First-principles data

Q: What does HSE06@PBE give for a (001)-oriented surface of stishovite (SiO2) in P4_2/mnm (5.4 Å thick film)?
A: The electron affinity is 3.24 eV.
When SiO2 (amorphous) is measured, the electron affinity is 0.9 eV (298 K).

Task: estimate the r2SCAN+rVV10 result for a neutral Te vacancy (site 6 of 6) in SnGe2Sb2Te6 in Cm (33-atom cell).
Answer: density of states within about 0.4 eV of the Fermi level 0.317 states/eV per atom

Task: estimate the PET-OMAD-S+D3(BJ) (machine-learned potential) result for a two-dimensional structure of WMoSe4 in Pmma (1L).
Answer: cleavage energy 0.89 J/m2

Task: estimate the r2SCAN result for a neutral Sb-on-Te antisite (next to 3 Ga) in Ge2SbGaTe5 in P3m1 (36-atom cell, from the pure elements) (remark: doubtful: it includes the strain energy of another functional's geometry).
Answer: formation energy 0.38 eV

Task: estimate the PBE result for CoAgAl4 in R-3m.
Answer: density of states within about 0.2 eV of the Fermi level 0.506 states/eV per atom, shear modulus (Hill average) 33.00 GPa, Young's modulus (Hill average) 88.60 GPa, elastic constant C11 141.8 GPa, elastic constant C12 69.57 GPa and elastic constant C13 74.79 GPa

Q: What does PBEsol give for the (100) surface of TaMo2 in Fmmm (4.8 Å film)?
A: The work function is 4.10 eV.

Task: estimate the r2SCAN+rVV10 result for Mg substituting for In in ScInN2 in R-3m (under -2% of biaxial strain in the (0001) plane ({111} on the underlying cubic axes), 1 in 7) (remark: doubtful: it includes the strain energy of another functional's geometry).
Answer: substitution energy -1.16 eV

Task: estimate the PBEsol result for a neutral missing Hf atom (site 2 of 2) in Hf3Zr2N5 in C2/m (30-atom cell, μi = μi(pure element)) (remark: doubtful).
Answer: formation energy 2.95 eV

Task: estimate the r2SCAN result for a neutral Al antisite on the As site in WZ AlAs (36 atoms per supercell).
Answer: mean outward shift of the defect site's first shell of neighbours 0.102 Å and largest shift of a host atom 0.118 Å

Task: estimate the r2SCAN result for Al substituting for Zn (site 4 of 4) in Hg3Zn4Se2Te5 in Cm (1 in 12).
Answer: calculated gap between filled and empty levels 0.000 eV

Q: What does PBE give for L10 AuAg(110) in P4/mmm (8.2 Å thick film)?
A: The mean distance to the nearest neighbour is 2.878 Å, the distance between the film's outermost nuclei is 6.213 Å and the shortest distance between two atoms is 2.848 Å.

Q: What does optB88-vdW give for In2AlAs3(100) in I-4m2 (6.3 Å thick film) (remark: doubtful: it includes the strain energy of another functional's geometry)?
A: The surface energy is 0.73 J/m2.

Task: estimate the PET-MAD-S 1.6 (machine-learned potential) result for a Bi-on-Si substitution (site 3 of 6) in SiGe in Pm (1 in every 12 substituted).
Answer: substitution energy 1.52 eV

Q: What does r2SCAN give for BCT-ZnO(110) (17.6 Å thick film)?
A: The mean distance to the nearest neighbour is 1.916 Å, the distance between the film's outermost nuclei is 15.40 Å and the shortest distance between two atoms is 1.815 Å.

Q: What does HSEsol give for a neutral missing Ga atom in Mg2GaVP4 in I-4 (32 atoms per supercell)?
A: The calculated widest gap near the Fermi level is 0.719 eV, the calculated gap between filled and empty levels is 0.719 eV, the net spin moment of the cell is 3 μB and the largest spin moment on one atom is 1.116 μB.

Q: What does LDA give for Mg2ZnO3(10-10) in P-3m1 (5.1 Å thick film)?
A: The mean distance to the nearest neighbour is 1.883 Å, the distance between the film's outermost nuclei is 5.088 Å and the shortest distance between two atoms is 1.841 Å.

Task: estimate the PBEsol result for a neutral Hg vacancy (14-fold site) in Hg in P6/mmm (27-atom cell).
Answer: density of states within about 0.4 eV of the Fermi level 0.268 states/eV per atom

Task: estimate the PBEsol result for h-WO3(11-20) in P6/mmm (12.3 Å thick film).
Answer: mean distance to the nearest neighbour 1.822 Å, distance between the film's outermost nuclei 11.02 Å and shortest distance between two atoms 1.707 Å

Q: What does r2SCAN+D3(BJ) give for a two-dimensional structure of Bi2Te2Se in R-3m (3L)?
A: The electron affinity is 4.56 eV.

Task: estimate the MEAM (force field) result for Bh CoPt.
Answer: bulk modulus 244 GPa

Task: estimate the PBE result for Ni2In3(10-10) in P-3m1 (7.5 Å thick film).
Answer: density of states within about 0.2 eV of the Fermi level 0.489 states/eV per atom

Task: estimate the PBE result for a two-dimensional structure of Sc2Sb2Se3Te3 (remark: doubtful).
Answer: ionization potential 5.32 eV

Task: estimate the SCAN result for Hf2Si(101) in I4/mcm (10.0 Å thick film) (remark: doubtful: it includes the strain energy of another functional's geometry).
Answer: surface energy 2.33 J/m2

Task: estimate the PBE result for Mg4ZnO5 in I4/m.
Answer: electron effective mass 0.32 m_e